We ran r2SCAN meta-GGA on orthorhombic Na2MgTeS4 in Imma, orthorhombic and found that its density of states effective mass for electrons is 0.58 m₀, its effective conduction band density of states (300 K) is 1.1e+19 per cm³, its splitting between the lowest and second-lowest conduction bands is 0.99 eV, its hole effective mass is 0.82 m₀, its valence-band density-of-states effective mass is 1.0 m₀ and its effective density of states in the valence band at 300 K is 2.5e+19 per cm³. When Fe3Am(BO3)4 in C2 is calculated with r²SCAN+U, the density of states effective mass for electrons is 14 m₀, the effective conduction band density of states (300 K) is 1.4e+21 per cm³, the energy difference from the first conduction band to the next with the same spin is 0.63 eV, the valence-band density-of-states effective mass is 18 m₀, the effective density of states in the valence band at 300 K is 1.9e+21 per cm³ and the E(VB) − E(VB−1) in the spin channel of the valence-band maximum is 0.08 eV. We ran r²SCAN+U on monoclinic MnPO4 in C2/c, monoclinic and found that its density of states effective mass for electrons is 1.5 m₀, its effective conduction band density of states (300 K) is 4.8e+19 per cm³, its energy difference from the first conduction band to the next with the same spin is 0.73 eV, its energy offset to the CBM of the other spin channel is 1.90 eV, its hole effective mass is 2.8 m₀ and its valence-band density-of-states effective mass is 2.7 m₀. We ran r2SCAN meta-GGA on hexagonal YF3 in P63/m, hexagonal and found that its density of states effective mass for electrons is 2.0 m₀, its effective conduction band density of states (300 K) is 7e+19 per cm³, its splitting between the lowest and second-lowest conduction bands is 0.16 eV, its hole effective mass is 3.8 m₀, its valence-band density-of-states effective mass is 7.1 m₀ and its effective density of states in the valence band at 300 K is 4.8e+20 per cm³. When monoclinic MgCrO(PO4) in C2/c, monoclinic is calculated with r²SCAN+U, the density of states effective mass for electrons is 3.4 m₀, the effective conduction band density of states (300 K) is 1.6e+20 per cm³, the energy difference from the first conduction band to the next with the same spin is 0.12 eV, the hole effective mass is 5.3 m₀, the valence-band density-of-states effective mass is 17 m₀ and the effective density of states in the valence band at 300 K is 1.8e+21 per cm³. We ran r²SCAN+rVV10 on triclinic C28H26Si2 in P-1, triclinic and found that its density of states effective mass for electrons is 4.6 m₀, its effective conduction band density of states (300 K) is 2.4e+20 per cm³, its splitting between the lowest and second-lowest conduction bands is 1.78 eV, its hole effective mass is 7.7 m₀, its valence-band density-of-states effective mass is 7.1 m₀ and its effective density of states in the valence band at 300 K is 4.8e+20 per cm³. We ran r2SCAN meta-GGA on tetragonal Be2SnSiAs4 in I-4, tetragonal and found that its density of states effective mass for electrons is 0.34 m₀, its effective conduction band density of states (300 K) is 4.9e+18 per cm³, its splitting between the lowest and second-lowest conduction bands is 0.33 eV, its hole effective mass is 0.30 m₀, its valence-band density-of-states effective mass is 0.75 m₀ and its effective density of states in the valence band at 300 K is 1.6e+19 per cm³. When monoclinic Li5AgSe3 in C2/c, monoclinic is calculated with r2SCAN meta-GGA, the density of states effective mass for electrons is 0.27 m₀, the effective conduction band density of states (300 K) is 3.4e+18 per cm³, the splitting between the lowest and second-lowest conduction bands is 0.56 eV, the hole effective mass is 0.81 m₀, the valence-band density-of-states effective mass is 1.4 m₀ and the effective density of states in the valence band at 300 K is 4.2e+19 per cm³. We ran r²SCAN+U on monoclinic Bi6VO8(PO4)2 in C2, monoclinic and found that its density of states effective mass for electrons is 15 m₀, its effective conduction band density of states (300 K) is 1.4e+21 per cm³, its energy difference from the first conduction band to the next with the same spin is 0.09 eV, its hole effective mass is 10 m₀, its valence-band density-of-states effective mass is 8.4 m₀ and its effective density of states in the valence band at 300 K is 6.1e+20 per cm³. When orthorhombic C2H2Cs2N10 in P212121, orthorhombic is calculated with r²SCAN+rVV10, the density of states effective mass for electrons is 5.4 m₀, the effective conduction band density of states (300 K) is 3.2e+20 per cm³, the splitting between the lowest and second-lowest conduction bands is 0.00 eV, the hole effective mass is 29 m₀, the valence-band density-of-states effective mass is 16 m₀ and the effective density of states in the valence band at 300 K is 1.6e+21 per cm³. When TlTaSe3 in Pnma is calculated with r²SCAN+rVV10, the density of states effective mass for electrons is 1.4 m₀, the effective conduction band density of states (300 K) is 4e+19 per cm³, the splitting between the lowest and second-lowest conduction bands is 0.00 eV, the hole effective mass is 1.5 m₀, the valence-band density-of-states effective mass is 2.6 m₀ and the effective density of states in the valence band at 300 K is 1.1e+20 per cm³. We ran r²SCAN+U on MgV4O10 in P-1 and found that its density of states effective mass for electrons is 4.6 m₀, its effective conduction band density of states (300 K) is 2.5e+20 per cm³, its energy difference from the first conduction band to the next with the same spin is 0.03 eV, its energy offset to the CBM of the other spin channel is 0.13 eV, its hole effective mass is 4.2 m₀ and its valence-band density-of-states effective mass is 3.9 m₀. We ran r²SCAN+U on orthorhombic KBaCrO4 in Pnma, orthorhombic and found that its density of states effective mass for electrons is 3.9 m₀, its effective conduction band density of states (300 K) is 1.9e+20 per cm³, its energy difference from the first conduction band to the next with the same spin is 0.00 eV, its energy offset to the CBM of the other spin channel is 0.85 eV, its hole effective mass is 3.7 m₀ and its valence-band density-of-states effective mass is 2.3 m₀. When orthorhombic Li2CaTa2O7 in Pnma, orthorhombic is calculated with r2SCAN meta-GGA, the density of states effective mass for electrons is 1.9 m₀, the effective conduction band density of states (300 K) is 6.4e+19 per cm³, the splitting between the lowest and second-lowest conduction bands is 0.00 eV, the hole effective mass is 5.2 m₀, the valence-band density-of-states effective mass is 8.1 m₀ and the effective density of states in the valence band at 300 K is 5.8e+20 per cm³. We ran r2SCAN meta-GGA on tetragonal YbYV2O8 in I-4m2, tetragonal and found that its density of states effective mass for electrons is 29 m₀, its effective conduction band density of states (300 K) is 3.9e+21 per cm³, its energy difference from the first conduction band to the next with the same spin is 2.25 eV, its hole effective mass is 31 m₀, its valence-band density-of-states effective mass is 17 m₀ and its effective density of states in the valence band at 300 K is 1.7e+21 per cm³. We ran r2SCAN meta-GGA on La2CdPtO6 in P21/c and found that its density of states effective mass for electrons is 2.2 m₀, its effective conduction band density of states (300 K) is 8.3e+19 per cm³, its splitting between the lowest and second-lowest conduction bands is 0.00 eV, its hole effective mass is 2.1 m₀, its valence-band density-of-states effective mass is 3.6 m₀ and its effective density of states in the valence band at 300 K is 1.7e+20 per cm³.